## Ti3Co2Au3 (P-62m), (10-10) surface, 11.8 Å film
HSE06 hybrid DFT results
remark: doubtful: it includes the strain energy of another functional's geometry
surface formation energy: 2.55 J m⁻²

## CaIn2Ga2 (I4/mmm), (100) surface, 6.8 Å film
GGA-PBEsol results
surface formation energy: 0.62 J m⁻²

## Pd3Ag8(001) surface (C2/m), film thickness 9.8 Å
WC results
remark: doubtful: it includes the strain energy of another functional's geometry
surface formation energy: 1.50 J m⁻²

## Ni2InSn2(100) surface (Pmmn), film thickness 8.8 Å
r2SCAN+rVV10 results
surface formation energy: 0.95 J m⁻²

## B19 TiAu(100) surface, film thickness 9.2 Å
GGA-PBEsol results
surface formation energy: 1.79 J m⁻²

## LaAu2GaSi(100) surface (P4/nmm), film thickness 10.8 Å
r2SCAN meta-GGA results
surface formation energy: 1.18 J m⁻²

## Ti(11-20) surface (R-3m), film thickness 4.3 Å
r2SCAN meta-GGA results
surface formation energy: 2.00 J m⁻²
experiment: Ti (phase not stated): mean surface energy 1.69 J/m² (at melting point)

## Ca2AlF8 (C2/m), (100) surface, 13.1 Å film
DFT-LDA results
surface formation energy: 0.77 J m⁻²

## Ta5W4Pt(101) surface (P4/mmm), film thickness 12.7 Å
HSE12 results
remark: doubtful: it includes the strain energy of another functional's geometry
surface formation energy: 3.50 J m⁻²

## Ca6ZnGa(100) surface (I4/mmm), film thickness 5.2 Å
GGA-PBEsol results
surface formation energy: 0.59 J m⁻²

## ordered SnS0.2Se0.8(100) surface (I4/mmm), film thickness 4.2 Å
r2SCAN meta-GGA results
surface formation energy: 0.11 J m⁻²

## Ir(0001) surface (R-3m), film thickness 13.3 Å
HSE06 hybrid DFT results
remark: doubtful: it includes the strain energy of another functional's geometry
surface formation energy: 2.38 J m⁻²

## TiWB2 (Pmc21), (010) surface, 4.5 Å film
GGA-PBEsol results
surface formation energy: 4.19 J m⁻²

## NbRuP(001) surface (Pnma), film thickness 14.3 Å
PET-OMat-S (machine-learned potential) results
surface formation energy: 2.40 J m⁻²

## AuCu2InSn4(10-10) surface (P-3m1), film thickness 11.3 Å
DFT-LDA results
remark: doubtful: it includes the strain energy of another functional's geometry
surface formation energy: 0.83 J m⁻²

## EuIrSn2(001) surface (Cmcm), film thickness 3.7 Å
HISS results
remark: doubtful: it includes the strain energy of another functional's geometry
surface formation energy: 1.13 J m⁻²

## HfZr2TiN4(110) surface (P4mm), film thickness 9.0 Å
HSE06 hybrid DFT results
remark: doubtful: it includes the strain energy of another functional's geometry
surface formation energy: 1.49 J m⁻²

## Hf2TaMoSi2(100) surface (Pmn21), film thickness 5.3 Å
GGA-PBEsol results
surface formation energy: 2.94 J m⁻²

## HgZn3S3Te(11-20) surface (P3m1), film thickness 4.0 Å
HSE06 hybrid DFT results
surface formation energy: 0.16 J m⁻²

## ZrTaO4(001) surface (P21/c), film thickness 10.5 Å
MACE-MPA-0 (machine-learned potential) results
surface formation energy: 0.82 J m⁻²

## NbV2Mo(110) surface (P4/mmm), film thickness 6.5 Å
r2SCAN+SOC results
surface formation energy: 2.62 J m⁻²

## ScRh4(110) surface (I4/m), film thickness 8.6 Å
PET-MAD-S 1.6 (machine-learned potential) results
surface formation energy: 2.66 J m⁻²

## Zr3In2Al(110) surface (P4/mmm), film thickness 4.4 Å
r2SCAN meta-GGA results
surface formation energy: 1.46 J m⁻²

## Sc6GeS5 (C2/m), (010) surface, 11.0 Å film
SevenNet-0 (machine-learned potential) results
surface formation energy: 0.94 J m⁻²